At the DFT-r2SCAN level, CrTi2Te4 (C2/m) shows a shear modulus G of 33 GPa and a Young's modulus (Y) of 82 GPa.
According to r2SCAN+U, monoclinic Na$_2$FeF$_5$ (C2/c, monoclinic) has a formation energy per atom of -2.85 eV atom⁻¹.
At the first-order quasi-harmonic phonons in HSE06+D3 (with r2SCAN's k-mesh correction) level, monoclinic Ga$_2$AlTe$_3$ (C2/m, monoclinic) shows a K$_R$ (300 K, HSE06) of 24.6 GPa, a mean atomic volume at 300 K from the HSE06 hybrid functional with lattice vibrations included of 29.09 Å3/atom and a HSE06 share of the thermal expansion from γ > 0 modes offset by γ < 0 modes at 300 K of 2 %.
According to DFT-r2SCAN, Ta6W5Ir (Immm) has a mass per unit volume of 18.30 g/cm³, an energy above the lowest-energy combination of other phases of 18 meV atom⁻¹, an atomisation energy per atom of 8.11 eV atom⁻¹ and a D(E$_F$) of 0.43 per eV per atom.
According to r2SCAN+rVV10, the (20$\bar{2}$1) hexagonal magnesium hydroxychloride surface (P6$_3$mc, hexagonal) has a specific surface energy of 0.54 J/m2.
At the r2SCAN+rVV10 level, trigonal Mo$_2$TeSe$_3$ (P3m1, trigonal) shows a formation energy per atom of -0.62 eV atom⁻¹.
According to HSE06+D3, chalcopyrite cadmium germanium arsenide has a V/N of 24.2 Å3/atom.
At the DFT-PBEsol level, orthorhombic BaTeS$_3$ (Pnma, orthorhombic) (temperature: 300) shows a lattice thermal conductivity κ$_l$ parallel to c at T = 300 K from Boltzmann transport calculations with the PBEsol functional of 0.55 W/m-K.
At the DFT-r2SCAN level, hexagonal LuMn$_6$Sn$_4$Ge$_2$ (P6/mmm, hexagonal) shows a V/N of 17.6 Å3/atom.
According to the Bethe-Salpeter equation (on r2SCAN's bands), gamma-magnesium hydride has a S$_1$ exciton binding energy (BSE) of 0.397 eV, a singlet–triplet exchange splitting of the lowest exciton of 123.3 meV, an energy difference ΔE between the first non-dark singlet state and the lowest singlet state of 229 meV and an energy offset ΔE of the lowest optically bright exciton from the lowest singlet state of 229 meV.
At the DFT-r2SCAN level, double perovskite lanthanum magnesium titanate shows a theoretical electronic band gap of 3.68 eV.
According to DFT-r2SCAN, the (120) orthorhombic Mg$_2$InPN$_4$ surface (Pmn2$_1$, orthorhombic) has a specific surface energy of 1.61 J/m2.
At the r2SCAN+rVV10 level, 3R β-CuSCN (R3m) shows a formation energy per atom of 0.14 eV atom⁻¹.
At the a calculation of the electrons' pair interaction (RPA screening on LDA's bands, with Morel-Anderson retardation) level, rock-salt vanadium carbide (Fm$\bar{3}$m, cubic) shows a μ* (ħω_ph = 25 meV) of 0.11.
According to r2SCAN+U, xanthiosite (nickel(II) arsenate) (P2$_1$/c, monoclinic) has a shear modulus G of 69 GPa and a Young's modulus (Y) of 178 GPa.
At the HSE06 with independent particles, at long wavelengths level, cubic BTO shows a static birefringence Δn (HSE06, IPA) of 0.000 and a zero-frequency refractive index n(0) from HSE06 bands in the IPA of 2.23. When BaTiO3 (Pm-3m) is measured, the refractive index is 2.4 (cubic perovskite, single crystal). When BaTiO3 (P4mm) is measured, the size of the birefringence is 0.097 (single crystal, at 450 nm).
According to r2SCAN+rVV10, monoclinic Zr$_2$Se$_3$ (C2/m, monoclinic) has a mass per unit volume of 6.09 g/cm³, an energy above the lowest-energy combination of other phases of 11 meV atom⁻¹, an atomisation energy per atom of 5.60 eV atom⁻¹ and a D(E$_F$) of 0.49 per eV per atom.
At the DFT-HSE06 level, Ca4SiP4 (P-43n) shows a theoretical electronic band gap of 1.91 eV.
At the DFT-r2SCAN level, monoclinic lithium metavanadate shows a V/N of 11.6 Å3/atom.
According to DFT-r2SCAN, the (230) orthorhombic Nd$_{11}$Au$_4$In$_9$ surface (Cmmm, orthorhombic) has a work function of 3.55 eV.
According to r2SCAN+rVV10, orthorhombic Pb$_2$Ga$_2$S$_5$ (Pbca, orthorhombic) has a shear modulus G of 26 GPa and a Young's modulus (Y) of 65 GPa.
According to BSE on r2SCAN, tetragonal BaCaTi$_2$O$_6$ (I4mm, tetragonal) has a X-ray linear dichroism (XLD) at the oxygen K edge of 0.95 Mb and an E$_{CBM}$ − E$_{peak}$ for the first O K-edge XANES peak (BSE) of 0.3 eV.
At the DFT-HSE06 level, NaBO2 (R-3c) shows a theoretical electronic band gap of 6.04 eV.
According to r2SCAN+rVV10, the (103) inverse spinel magnesium indium oxide surface (Imma, orthorhombic) has a specific surface energy of 1.61 J/m2.